At the r2SCAN level, InZr2C MAX phase shows a volumetric mass density of 6.98 g/cc, an energy relative to the most stable decomposition products of -37 meV/atom, an E_coh per atom of 6.17 eV per atom and a DOS at EF of 0.26 per eV per atom. Experimentally, InZr2C (P63/mmc) has a density of 7.1 g/cm³ (theoretical density from lattice parameters). At the r2SCAN level, In4HgP4S (space group No. 160) shows a volumetric mass density of 5.26 g/cc, an energy relative to the most stable decomposition products of 20 meV/atom and an E_coh per atom of 3.02 eV per atom. At the r2SCAN+U level, Li3Ni5O10 (space group P-1) shows a volumetric mass density of 4.73 g/cc and an energy relative to the most stable decomposition products of 45 meV/atom. According to r2SCAN+rVV10, yttrium(II) oxide (space group No. 166) has a volumetric mass density of 4.86 g/cc, an energy relative to the most stable decomposition products of 86 meV/atom, an E_coh per atom of 6.78 eV per atom and a DOS at EF of 0.18 per eV per atom. According to r2SCAN, Pt6Co7 (space group No. 166) has a volumetric mass density of 15.48 g/cc, an energy relative to the most stable decomposition products of 40 meV/atom, an E_coh per atom of 5.26 eV per atom and a DOS at EF of 0.74 per eV per atom. At the r2SCAN level, CoAgF6 (space group No. 2) shows a volumetric mass density of 4.79 g/cc and an E_coh per atom of 3.26 eV per atom. According to r2SCAN+rVV10, InBi3S6 (space group No. 11) has a volumetric mass density of 6.33 g/cc, an energy relative to the most stable decomposition products of 45 meV/atom and an E_coh per atom of 3.35 eV per atom. According to r2SCAN, PtLaGeSi (space group No. 63) has a volumetric mass density of 8.87 g/cc, an energy relative to the most stable decomposition products of -52 meV/atom, an E_coh per atom of 5.64 eV per atom and a DOS at EF of 0.32 per eV per atom. According to r2SCAN, NbCaO3 (space group No. 62) has a volumetric mass density of 4.92 g/cc, an energy relative to the most stable decomposition products of 62 meV/atom, an E_coh per atom of 6.47 eV per atom and a DOS at EF of 0.33 per eV per atom. According to r2SCAN+U, V2FeAg3O8 (space group No. 15) has a volumetric mass density of 5.63 g/cc and an energy relative to the most stable decomposition products of -4 meV/atom. At the r2SCAN level, sodium neodymium double tungstate (space group No. 82) shows a volumetric mass density of 6.84 g/cc and an energy relative to the most stable decomposition products of -31 meV/atom. According to r2SCAN, Ta3In2S6 (space group No. 155) has a volumetric mass density of 6.49 g/cc, an energy relative to the most stable decomposition products of 0 meV/atom, an E_coh per atom of 5.29 eV per atom and a DOS at EF of 0.24 per eV per atom.